{"formula": "amorphous In-Zn oxide (In:Zn = 1:2)", "case": "O atom (bonded to 4 Zn; 3.75 Å from the defect) at an O vacancy holding one H (charge -1; as H on metal; the missing O was bonded to 4 Zn; nearest metals Zn at 1.7 Å, Zn at 1.8 Å, Zn at 2.3 Å, Zn at 3.2 Å and Zn at 3.4 Å)", "xc": "DFT-r2SCAN", "remark": "not checked against measurements; a learned potential made the glass; it may ionize in a larger cell; metals trap two of the electrons, and in HSE06 such forms are almost never as stable as charge +1; includes a lasting rearrangement of the glass; without the cell's charged background, about 0.2 eV higher per unit of positive charge; with the core hole its sign may differ", "initial-state ΔBE(O 1s) vs. the O mean in the defect-free film [eV]": 0.05, "change in the atom's initial-state O 1s binding energy on introducing the defect [eV]": -0.07}
{"formula": "a-In-Zn-O (cation ratio In:Zn = 5:1)", "case": "O atom (bonded to 3 In; 3.61 Å from the defect) at interstitial H (charge -1; as H on metal; nearest metals In at 1.7 Å, In at 2.5 Å, In at 3.1 Å, In at 3.3 Å and In at 3.4 Å)", "xc": "DFT-r2SCAN", "remark": "not checked against measurements; a learned potential made the glass; usually not the lowest form at this charge; includes a lasting rearrangement of the glass; without the cell's charged background, about 0.2 eV higher per unit of positive charge; with the core hole its sign may differ", "initial-state ΔBE(O 1s) vs. the O mean in the defect-free film [eV]": -0.11, "change in the atom's initial-state O 1s binding energy on introducing the defect [eV]": 0.17}
{"formula": "amorphous mixed oxide of indium, gallium and zinc in the atomic proportions 3:2:1", "case": "O atom (bonded to 2 In, 1 Ga and 1 Zn; 2.52 Å from the defect) at an O vacancy holding one H (charge -1; as H on metal; the missing O was bonded to 1 In, 2 Ga and 1 Zn; nearest metals Ga at 1.8 Å, In at 1.9 Å, Ga at 2.3 Å, Zn at 2.3 Å and Ga at 3.5 Å)", "xc": "DFT-r2SCAN", "remark": "not checked against measurements; a learned potential made the glass; metals trap two of the electrons, and in HSE06 such forms are almost never as stable as charge +1; without the cell's charged background, about 0.2 eV higher per unit of positive charge; with the core hole its sign may differ", "initial-state ΔBE(O 1s) vs. the O mean in the defect-free film [eV]": 0.28, "change in the atom's initial-state O 1s binding energy on introducing the defect [eV]": 0.13}
{"formula": "amorphous mixed oxide of indium, gallium and zinc in the atomic proportions 2:1:3", "case": "O atom (bonded to 1 In, 1 Ga and 2 Zn; 3.60 Å from the defect) at an O vacancy (charge +2; the missing O was bonded to 1 In, 1 Ga and 2 Zn; nearest metals Zn at 2.1 Å, Zn at 2.3 Å, In at 2.4 Å, Ga at 2.4 Å and Zn at 3.3 Å)", "xc": "DFT-r2SCAN", "remark": "not checked against measurements; a learned potential made the glass; without the cell's charged background, about 0.2 eV higher per unit of positive charge; with the core hole its sign may differ", "initial-state ΔBE(O 1s) vs. the O mean in the defect-free film [eV]": -0.03, "change in the atom's initial-state O 1s binding energy on introducing the defect [eV]": 0.16}
{"formula": "a-In-Zn-O (cation ratio In:Zn = 1:5)", "case": "O atom (bonded to 1 In and 3 Zn; to 1 In and 4 Zn without the defect; 3.05 Å from the defect) at interstitial H (charge -1; as H on metal; nearest metals Zn at 1.6 Å, Zn at 1.8 Å, Zn at 2.2 Å, Zn at 3.3 Å and Zn at 3.3 Å)", "xc": "DFT-r2SCAN", "remark": "not checked against measurements; a learned potential made the glass; usually not the lowest form at this charge; includes a lasting rearrangement of the glass; without the cell's charged background, about 0.2 eV higher per unit of positive charge; with the core hole its sign may differ", "initial-state ΔBE(O 1s) vs. the O mean in the defect-free film [eV]": -0.51, "change in the atom's initial-state O 1s binding energy on introducing the defect [eV]": 0.17}
{"formula": "a-Ga-Zn-O (cation ratio Ga:Zn = 1:1)", "case": "O atom (bonded to 2 Ga and 1 Zn; 3.32 Å from the defect) at an O vacancy holding two H (charge 0; as two H on metals; the missing O was bonded to 1 Ga and 2 Zn; nearest metals Ga at 1.8 Å, Zn at 2.0 Å, Zn at 2.1 Å, Zn at 2.8 Å and Zn at 3.7 Å)", "xc": "DFT-r2SCAN", "remark": "not checked against measurements; a learned potential made the glass; with the core hole its sign may differ", "initial-state ΔBE(O 1s) vs. the O mean in the defect-free film [eV]": -0.68, "change in the atom's initial-state O 1s binding energy on introducing the defect [eV]": 0.12}
{"formula": "a-Ga-Zn-O (cation ratio Ga:Zn = 2:1)", "case": "O atom (bonded to 2 Ga and 1 Zn; 3.38 Å from the defect) at interstitial H (charge -1; as a hydroxyl; nearest metals Ga at 2.4 Å, Zn at 2.7 Å, Ga at 2.8 Å, Ga at 3.0 Å and Ga at 3.0 Å)", "xc": "DFT-r2SCAN", "remark": "not checked against measurements; a learned potential made the glass; metals trap two of the electrons; without the cell's charged background, about 0.2 eV higher per unit of positive charge; with the core hole its sign may differ", "initial-state ΔBE(O 1s) vs. the O mean in the defect-free film [eV]": 0.06, "change in the atom's initial-state O 1s binding energy on introducing the defect [eV]": -0.18}
{"formula": "amorphous Ga-Zn oxide (Ga:Zn = 1:5)", "case": "O atom (bonded to 4 Zn; 3.20 Å from the defect) at an O vacancy holding one H (charge +1; as H on metal; the missing O was bonded to 4 Zn; nearest metals Zn at 1.8 Å, Zn at 1.9 Å, Zn at 2.6 Å, Zn at 2.7 Å and Zn at 3.1 Å)", "xc": "DFT-r2SCAN", "remark": "not checked against measurements; a learned potential made the glass; without the cell's charged background, about 0.2 eV higher per unit of positive charge; with the core hole its sign may differ", "initial-state ΔBE(O 1s) vs. the O mean in the defect-free film [eV]": -0.14, "change in the atom's initial-state O 1s binding energy on introducing the defect [eV]": -0.14}